DFT results

| Formula | Space group | Method | High-frequency dielectric constant (HSE06) |
|---|---|---|---|
| orthorhombic CaTi2O5 | Pbam | HSE06, on the structure from r2SCAN+rVV10 | 4.43 |
| rhombohedral DyAlCO | R-3m | HSE06, on the structure from r2SCAN+rVV10 | 7.08 |
| YScSe3 | Cmcm | HSE06, on the structure from r2SCAN+rVV10 | 8.24 |
| monoclinic BaLaF5 | C2/c | HSE06, on the structure from r2SCAN | 2.38 |
| CsK2Sc(PO4)2 | P-3m1 | HSE06, on the structure from r2SCAN | 2.74 |
| rhombohedral Ba2SrTeO6 | R-3 | HSE06, on the structure from r2SCANh | 3.49 |
| tetragonal copper aluminum ditelluride (CuAlTe2) | I-42d | HSE06, on the structure from r2SCAN+rVV10 | 7.80 |
| orthorhombic Au8GeS6 | Pna2_1 | HSE06, on the structure from r2SCAN | 7.92 |
| monoclinic magnesium metaborate (MgB2O4) | C2/c | HSE06, on the structure from r2SCAN+rVV10 | 2.83 |
| Ba2AgScO4 | P4/mmm | HSE06, on the structure from r2SCAN | 4.12 |
| tetragonal Ba3In2O6 | I4/mmm | HSE06, on the structure from r2SCAN | 3.94 |
| antifluorite dipotassium oxide | - | HSE06, on the structure from r2SCAN+rVV10 | 2.72 |
| SrCa(O2)2 | P4/mmm | HSE06, on the structure from r2SCAN | 3.01 |
| RbAg2PO4 | I-42m | HSE06, on the structure from r2SCAN | 3.15 |
| orthorhombic CdSiAsP | I2_12_12_1 | HSE06, on the structure from r2SCAN+rVV10 | 9.71 |
| monoclinic ZrNbO4 | C2/m | HSE06, on the structure from r2SCANh | 5.16 |
| orthorhombic SrSn2O3 | Pnma | HSE06, on the structure from r2SCAN+rVV10 | 4.92 |
| tetragonal CrO(PO4) | P4/n | HSE06, on the structure from r2SCAN+rVV10 | 3.95 |
| triclinic BaGa2SiSe6 | P1 | HSE06, on the structure from r2SCANh | 5.86 |
| hexagonal LuGaO3 | P6_3cm | HSE06, on the structure from r2SCAN | 3.73 |
| CrN2 | P63/mmc | HSE06, on the structure from r2SCAN | 25.00 |
| tetragonal BaNd2ZnO5 | I4/mcm | HSE06, on the structure from r2SCAN | 4.16 |
| cubic Sc3Ga5O12 | Ia-3d | HSE06, on the structure from r2SCANh | 3.89 |
| trigonal BaBi2O6 | P-31m | HSE06, on the structure from r2SCANh | 3.70 |